Relaxed structures from a DFT study of the etch step *AlBr2 + *Br → AlBr3(g) (the Al is an adatom, and takes Br from the terrace) on RuAl(110) with 1.0 Br per nm² on its terrace

They can include metastable forms and reference structures, such as a clean host or a free molecule. Learned potentials proposed many of the starting structures, and made any amorphous part.

A slab (Al33Br3Ru32), relaxed in r2SCAN+rVV10 with the first 32 atoms held:
68
Lattice="11.9071 0 0 -5.9535 8.4196 0 0 0 22.5" pbc="T T F"
Al 1.488 0 6
Al 4.465 0 6
Al 7.442 0 6
Al 10.419 0 6
Ru 0 2.105 6
Ru 2.977 2.105 6
Ru 5.954 2.105 6
Ru 8.93 2.105 6
Al -1.488 4.21 6
Al 1.488 4.21 6
Al 4.465 4.21 6
Al 7.442 4.21 6
Ru -2.977 6.315 6
Ru 0 6.315 6
Ru 2.977 6.315 6
Ru 5.954 6.315 6
Ru 0 0 8.105
Ru 2.977 0 8.105
Ru 5.954 0 8.105
Ru 8.93 0 8.105
Al -1.488 2.105 8.105
Al 1.488 2.105 8.105
Al 4.465 2.105 8.105
Al 7.442 2.105 8.105
Ru -2.977 4.21 8.105
Ru 0 4.21 8.105
Ru 2.977 4.21 8.105
Ru 5.954 4.21 8.105
Al -4.465 6.315 8.105
Al -1.488 6.315 8.105
Al 1.488 6.315 8.105
Al 4.465 6.315 8.105
Al -1.504 4.211 10.137
Al 4.473 0.007 10.193
Al 7.443 0.013 10.234
Ru 0.002 2.091 10.192
Ru 2.967 2.113 10.198
Ru 5.957 2.111 10.184
Ru 8.938 2.102 10.183
Al 1.498 4.205 10.226
Al 4.471 4.206 10.223
Al 7.438 4.211 10.185
Ru -2.972 6.318 10.199
Ru 0.002 6.323 10.201
Ru 2.971 6.31 10.209
Ru 5.956 6.315 10.194
Al -4.455 8.413 10.179
Al 4.453 8.415 10.183
Al 4.482 2.046 12.245
Al 7.449 2.173 12.242
Ru 0.008 0.008 12.255
Al 1.495 2.115 12.268
Al 10.392 2.071 12.289
Ru -2.93 4.224 12.252
Ru -0.095 4.183 12.285
Ru 5.942 4.195 12.347
Al 1.477 6.227 12.256
Al 7.444 6.3 12.293
Al -1.469 6.352 12.323
Al 4.462 6.38 12.271
Ru -2.986 8.411 12.277
Ru 5.984 0.032 12.357
Ru 8.919 0.025 12.358
Ru 3.034 4.174 12.472
Al 1.289 4.169 14.226
Br 4.582 4.754 14.447
Br 1.516 7.836 14.401
Br 1.237 4.125 16.472

A slab (Al33Br3Ru32), relaxed in r2SCAN+rVV10 with the first 32 atoms held:
68
Lattice="11.9071 0 0 -5.9535 8.4196 0 0 0 22.5" pbc="T T F"
Al 1.488 0 6
Al 4.465 0 6
Al 7.442 0 6
Al 10.419 0 6
Ru 0 2.105 6
Ru 2.977 2.105 6
Ru 5.954 2.105 6
Ru 8.93 2.105 6
Al -1.488 4.21 6
Al 1.488 4.21 6
Al 4.465 4.21 6
Al 7.442 4.21 6
Ru -2.977 6.315 6
Ru 0 6.315 6
Ru 2.977 6.315 6
Ru 5.954 6.315 6
Ru 0 0 8.105
Ru 2.977 0 8.105
Ru 5.954 0 8.105
Ru 8.93 0 8.105
Al -1.488 2.105 8.105
Al 1.488 2.105 8.105
Al 4.465 2.105 8.105
Al 7.442 2.105 8.105
Ru -2.977 4.21 8.105
Ru 0 4.21 8.105
Ru 2.977 4.21 8.105
Ru 5.954 4.21 8.105
Al -4.465 6.315 8.105
Al -1.488 6.315 8.105
Al 1.488 6.315 8.105
Al 4.465 6.315 8.105
Al -1.502 4.207 10.143
Al 4.465 0.004 10.247
Al 7.435 0.001 10.178
Ru -0.002 2.099 10.196
Ru 2.967 2.11 10.202
Ru 5.962 2.105 10.184
Ru 8.933 2.098 10.191
Al 1.498 4.212 10.237
Al 4.461 4.215 10.201
Al 7.448 4.209 10.203
Ru -2.979 6.322 10.184
Ru -0.002 6.322 10.191
Ru 2.974 6.307 10.198
Ru 5.958 6.312 10.187
Al -4.459 8.418 10.175
Al 4.465 8.413 10.197
Al 4.476 2.112 12.211
Al -1.49 6.325 12.238
Al 1.464 6.288 12.246
Ru 8.867 -0.001 12.274
Al 10.422 2.016 12.302
Al 1.483 2.14 12.273
Al 7.446 2.15 12.287
Ru -2.899 4.194 12.273
Ru -0.078 4.19 12.308
Ru 5.951 4.231 12.279
Al -4.427 6.272 12.287
Al 4.472 6.386 12.261
Ru -5.888 8.399 12.274
Ru 5.977 0.014 12.394
Ru 3.066 4.231 12.438
Ru -3.002 8.413 12.386
Al 1.313 4.315 14.298
Br 4.447 0.294 14.422
Br 3.631 3.953 14.982
Br 0.219 4.821 16.216

A slab (Al33Br3Ru32), relaxed in r2SCAN+rVV10 with the first 32 atoms held:
68
Lattice="11.9071 0 0 -5.9535 8.4196 0 0 0 22.5" pbc="T T F"
Al 1.488 0 6
Al 4.465 0 6
Al 7.442 0 6
Al 10.419 0 6
Ru 0 2.105 6
Ru 2.977 2.105 6
Ru 5.954 2.105 6
Ru 8.93 2.105 6
Al -1.488 4.21 6
Al 1.488 4.21 6
Al 4.465 4.21 6
Al 7.442 4.21 6
Ru -2.977 6.315 6
Ru 0 6.315 6
Ru 2.977 6.315 6
Ru 5.954 6.315 6
Ru 0 0 8.105
Ru 2.977 0 8.105
Ru 5.954 0 8.105
Ru 8.93 0 8.105
Al -1.488 2.105 8.105
Al 1.488 2.105 8.105
Al 4.465 2.105 8.105
Al 7.442 2.105 8.105
Ru -2.977 4.21 8.105
Ru 0 4.21 8.105
Ru 2.977 4.21 8.105
Ru 5.954 4.21 8.105
Al -4.465 6.315 8.105
Al -1.488 6.315 8.105
Al 1.488 6.315 8.105
Al 4.465 6.315 8.105
Ru -0.004 2.098 10.185
Ru 2.973 2.112 10.192
Ru 5.957 2.112 10.193
Ru 8.934 2.099 10.184
Al -1.487 4.206 10.211
Al 1.486 4.208 10.183
Al 7.444 4.208 10.183
Ru -2.976 6.314 10.18
Ru -0.001 6.315 10.18
Ru 2.98 6.306 10.196
Ru 5.95 6.306 10.196
Al -4.455 8.413 10.2
Al -1.488 8.411 10.224
Al 1.478 8.414 10.199
Al 4.465 8.414 10.178
Al 4.465 4.215 10.251
Al 4.465 2.181 12.197
Ru 8.962 0.004 12.273
Ru 11.875 0.003 12.274
Al 1.488 2.034 12.262
Al 7.441 2.035 12.261
Al -1.488 2.136 12.291
Ru 0.045 4.2 12.272
Ru 8.887 4.2 12.27
Al -1.488 6.245 12.251
Al 4.464 6.284 12.258
Al -4.436 6.392 12.256
Al 1.459 6.392 12.256
Ru 2.856 4.224 12.409
Ru 6.074 4.225 12.412
Ru -2.932 8.398 12.356
Ru -0.044 8.398 12.357
Al 4.462 4.039 14.22
Br 4.465 0.717 14.429
Br 2.406 4.171 15.277
Br 6.523 4.183 15.269

A slab (Al33Br3Ru32, net moment 1.2 μB), relaxed in r2SCAN+rVV10 with the first 32 atoms held:
68
Lattice="11.9071 0 0 -5.9535 8.4196 0 0 0 22.5" pbc="T T F"
Al 1.488 0 6
Al 4.465 0 6
Al 7.442 0 6
Al 10.419 0 6
Ru 0 2.105 6
Ru 2.977 2.105 6
Ru 5.954 2.105 6
Ru 8.93 2.105 6
Al -1.488 4.21 6
Al 1.488 4.21 6
Al 4.465 4.21 6
Al 7.442 4.21 6
Ru -2.977 6.315 6
Ru 0 6.315 6
Ru 2.977 6.315 6
Ru 5.954 6.315 6
Ru 0 0 8.105
Ru 2.977 0 8.105
Ru 5.954 0 8.105
Ru 8.93 0 8.105
Al -1.488 2.105 8.105
Al 1.488 2.105 8.105
Al 4.465 2.105 8.105
Al 7.442 2.105 8.105
Ru -2.977 4.21 8.105
Ru 0 4.21 8.105
Ru 2.977 4.21 8.105
Ru 5.954 4.21 8.105
Al -4.465 6.315 8.105
Al -1.488 6.315 8.105
Al 1.488 6.315 8.105
Al 4.465 6.315 8.105
Al -1.501 4.208 10.143
Al 4.464 0.003 10.245
Al 7.436 0.001 10.179
Ru -0.002 2.098 10.197
Ru 2.967 2.11 10.202
Ru 5.962 2.104 10.185
Ru 8.933 2.099 10.193
Al 1.498 4.212 10.236
Al 4.462 4.215 10.201
Al 7.446 4.209 10.202
Ru -2.98 6.322 10.185
Ru -0.002 6.322 10.192
Ru 2.974 6.307 10.2
Ru 5.958 6.313 10.189
Al -4.458 8.418 10.176
Al 4.464 8.414 10.195
Al 4.476 2.111 12.209
Al -1.49 6.322 12.239
Al 1.465 6.29 12.247
Ru 8.87 0.002 12.278
Al 10.423 2.02 12.303
Al 1.484 2.138 12.274
Al 7.444 2.147 12.288
Ru -2.902 4.194 12.272
Ru -0.076 4.19 12.308
Ru 5.952 4.23 12.282
Al -4.427 6.273 12.288
Al 4.471 6.385 12.261
Ru -5.89 8.401 12.276
Ru 5.975 0.013 12.393
Ru 3.066 4.23 12.437
Ru -3 8.412 12.385
Al 1.316 4.316 14.298
Br 4.447 0.294 14.428
Br 3.637 3.954 14.979
Br 0.231 4.815 16.222

A slab (Al33Br3Ru32, net moment 0.6 μB), relaxed in r2SCAN+rVV10 with the first 32 atoms held:
68
Lattice="11.9071 0 0 -5.9535 8.4196 0 0 0 22.5" pbc="T T F"
Al 1.488 0 6
Al 4.465 0 6
Al 7.442 0 6
Al 10.419 0 6
Ru 0 2.105 6
Ru 2.977 2.105 6
Ru 5.954 2.105 6
Ru 8.93 2.105 6
Al -1.488 4.21 6
Al 1.488 4.21 6
Al 4.465 4.21 6
Al 7.442 4.21 6
Ru -2.977 6.315 6
Ru 0 6.315 6
Ru 2.977 6.315 6
Ru 5.954 6.315 6
Ru 0 0 8.105
Ru 2.977 0 8.105
Ru 5.954 0 8.105
Ru 8.93 0 8.105
Al -1.488 2.105 8.105
Al 1.488 2.105 8.105
Al 4.465 2.105 8.105
Al 7.442 2.105 8.105
Ru -2.977 4.21 8.105
Ru 0 4.21 8.105
Ru 2.977 4.21 8.105
Ru 5.954 4.21 8.105
Al -4.465 6.315 8.105
Al -1.488 6.315 8.105
Al 1.488 6.315 8.105
Al 4.465 6.315 8.105
Al 1.489 0.006 10.167
Al 4.477 0.01 10.21
Al 7.442 0.009 10.207
Al 10.406 0.01 10.21
Ru 0.004 2.112 10.204
Ru 2.973 2.112 10.204
Ru 5.954 2.105 10.19
Ru 8.929 2.107 10.19
Al -1.485 4.208 10.195
Al 4.462 4.208 10.195
Al 7.441 4.21 10.208
Ru -2.982 6.319 10.19
Ru -0.02 6.307 10.172
Ru 2.996 6.306 10.172
Ru 5.958 6.32 10.189
Al 1.488 4.203 10.251
Al 1.488 6.266 12.091
Ru 0.056 0.002 12.283
Ru 2.92 0.002 12.284
Al 4.486 2.031 12.269
Al 10.397 2.031 12.27
Al 1.488 2.176 12.274
Al 7.442 2.172 12.268
Ru -2.935 4.221 12.274
Ru 5.911 4.22 12.277
Al 7.441 6.27 12.295
Al -1.488 6.388 12.259
Al 4.465 6.388 12.258
Ru 6.016 0.017 12.352
Ru 8.867 0.017 12.352
Ru -0.1 4.221 12.438
Ru 3.077 4.222 12.436
Al 1.49 4.861 14.272
Br 1.49 7.489 14.575
Br -0.54 4.179 15.191
Br 3.524 4.179 15.185

A slab (Al33Br3Ru32, net moment 1 μB), relaxed in r2SCAN+rVV10 with the first 32 atoms held:
68
Lattice="11.9071 0 0 -5.9535 8.4196 0 0 0 22.5" pbc="T T F"
Al 1.488 0 6
Al 4.465 0 6
Al 7.442 0 6
Al 10.419 0 6
Ru 0 2.105 6
Ru 2.977 2.105 6
Ru 5.954 2.105 6
Ru 8.93 2.105 6
Al -1.488 4.21 6
Al 1.488 4.21 6
Al 4.465 4.21 6
Al 7.442 4.21 6
Ru -2.977 6.315 6
Ru 0 6.315 6
Ru 2.977 6.315 6
Ru 5.954 6.315 6
Ru 0 0 8.105
Ru 2.977 0 8.105
Ru 5.954 0 8.105
Ru 8.93 0 8.105
Al -1.488 2.105 8.105
Al 1.488 2.105 8.105
Al 4.465 2.105 8.105
Al 7.442 2.105 8.105
Ru -2.977 4.21 8.105
Ru 0 4.21 8.105
Ru 2.977 4.21 8.105
Ru 5.954 4.21 8.105
Al -4.465 6.315 8.105
Al -1.488 6.315 8.105
Al 1.488 6.315 8.105
Al 4.465 6.315 8.105
Al 7.467 0.013 10.207
Al 10.393 0.013 10.208
Ru -0.001 2.088 10.203
Ru 2.977 2.098 10.206
Ru 5.954 2.088 10.203
Ru 8.93 2.119 10.214
Al -1.463 4.204 10.236
Al 1.394 4.203 10.16
Al 4.559 4.203 10.159
Al 7.416 4.204 10.237
Ru -2.977 6.292 10.205
Ru -0.009 6.326 10.188
Ru 2.977 6.309 10.17
Ru 5.962 6.326 10.188
Al -4.459 8.408 10.182
Al -1.495 8.407 10.183
Ru 2.978 4.231 12.081
Al 1.495 6.333 12.202
Al 4.458 6.335 12.203
Al -1.47 2.132 12.297
Al 1.493 2.093 12.277
Al 4.461 2.091 12.277
Al 7.423 2.134 12.297
Ru -2.976 4.211 12.29
Al -1.471 6.285 12.297
Al 7.424 6.283 12.297
Ru -5.941 8.419 12.271
Ru -2.978 8.401 12.282
Ru -0.012 8.418 12.271
Ru 8.929 0.029 12.384
Ru 0.071 4.219 12.471
Ru 5.88 4.22 12.47
Al 2.975 4.934 14.348
Br 2.978 7.357 14.888
Br 0.802 4.23 15.151
Br 5.149 4.232 15.153
